{"compound": "Cr3GaHfSe8", "space_group": "R3m", "system": "neutral interstitial hydrogen (H_i), 26-atom simulation cell", "method": "N12-SX", "remark": "doubtful: the moment doesn't fit the electron count, so bands are partly filled on this k-mesh", "calculated widest gap near the Fermi level [eV]": 0.330, "calculated gap between filled and empty levels [eV]": 0.000, "net spin moment of the cell [μB]": 17.75, "largest spin moment on one atom [μB]": 2.831}